Simulation summary

crystal & space group & case & theory & remark & result \\
\hline
PdGeTeO$_{6}$ & P$\bar{3}$1c, #163 & - & r2SCAN & without LO-TO splitting & highest phonon wavenumber at q = 0 (without LO–TO splitting) 702 cm-1 \\
NH4Ga(NH3)F4 & C2/m & holes & r²SCAN with spin–orbit coupling & - & maximum power factor per unit relaxation time (PF/τ) at room temperature 16 ×10¹⁰ W/(m K² s); maximum power factor per unit relaxation time (PF/τ) at 600 K 20 ×10¹⁰ W/(m K² s); maximum power factor per unit relaxation time (PF/τ) at 900 K 21 ×10¹⁰ W/(m K² s) \\
GaAl$_{2}$P$_{3}$ & Cc, #9 & at 300 K & r2SCAN & - & frequency below which phonons contribute 50% of κ$_{L}$ in 100 nm grains 103 cm-1; frequency below which phonons contribute 90% of κ$_{L}$ in 100 nm grains 219 cm-1 \\
LaAgTe$_{2}$ & P2$_{1}$/c, #14 & - & r²SCAN+rVV10 & - & 1D u$_{rms}$(Ag) at 0 K 0.048 Å; 1D u$_{rms}$(La) at 0 K 0.039 Å; 1D u$_{rms}$(Te) at 0 K 0.040 Å \\
monteponite (CdO) & - & at 300 K & r2SCAN & - & third-order anharmonic force in classically sampled thermal configurations as a percent of the harmonic force 22; percent 4-phonon contribution to τ⁻¹ of heat-carrying phonons 21; coherence contribution to lattice thermal conductivity in percent 2 \\
Sr$_{3}$CaSn$_{4}$O$_{12}$ & Pm, #6 & - & r2SCAN & - & k²_max (thickness-shear mode) 0.2 %; maximum e$_{31}$,f of a clamped film 0.23 C/m2; highest piezoelectric harvester figure of merit 0.39 GPa \\
Pb$_{4}$Zr$_{3}$TiO$_{12}$ & P1, #1 & - & r2SCAN & - & max. phonon frequency 800 cm-1; arithmetic mean of the phonon frequencies 282 cm-1; Debye temperature Θ$_{D}$ based on the mean phonon frequency ⟨ω⟩ 541 K; widest gap in the phonon density of states 93 cm-1; ZPE 52.4 meV/atom; c$_{v}$ at 298 K 0.308 J/(g K) \\
Pr2TiO5 & Pnma & at 600 K & r2SCAN & - & lattice thermal conductivity along the a axis 2.1 W/m-K; phonon thermal conductivity along b 3.9 W/m-K; c-axis lattice thermal conductivity 1.9 W/m-K \\
epsilon-Ag$_{3}$Sn & - & - & r2SCAN & - & highest phonon energy ħω_max 19 meV \\
MgTiIrAl & F$\bar{4}$3m, #216 & at 300 K & r2SCAN & - & frequency at which the normalised accumulated lattice thermal conductivity reaches 50% 73 cm-1; frequency at which the normalised accumulated lattice thermal conductivity reaches 90% 208 cm-1 \\
YTiGe & I4/mmm, #139 & - & r2SCAN & - & slope of ω(P) for the highest-energy phonon 3.6 cm-1/GPa; Grüneisen parameter γ$_{i}$ of the highest-wavenumber mode 1.30; γ$_{min}$ for phonon modes with ω ≥ 50 cm-1 0.86; bulk modulus B 90 GPa \\
Sr2CdWO6 & P21/c & at 300 K & r2SCAN & - & lattice thermal conductivity κ$_{L}$ 2.7 W/m-K; phonon thermal conductivity of the isotopically pure crystal 2.7 W/m-K; lattice thermal conductivity at a grain size of 100 nm 2.2 W/m-K; lattice thermal diffusivity α$_{L}$ 1.1 mm²/s; isochoric heat capacity per unit volume 2.47 MJ/(m³ K); mode-heat-capacity-weighted average anharmonic linewidth as a percentage of frequency 3.8 \\